Calculated properties

r²SCAN+rVV10//rev-vdW-DF2 predicts that AlClI₃* → AlClI₂* + I* on Al/Ni-terminated NiAl(110) (remark: the same calculation in rev-vdW-DF2 missed its lab check; an adsorbate has partly split; the saddle has no imaginary mode on a rigid slab) has an activation energy from the adsorbed reactant of 0.02 eV.

HSE06 (partly with r²SCAN force constants) + T-matrix and Boltzmann transport predicts that the F_O defect in cassiterite (SnO₂) (charge +1, no free-carrier scattering, 1e20 defects/cm³, averaged over directions) (remark: the same calculation in r2SCAN missed its lab check on dopants that give free carriers) has a lattice thermal conductivity at 300 K with defect scattering from the mass difference only of 47.6 W/(m K).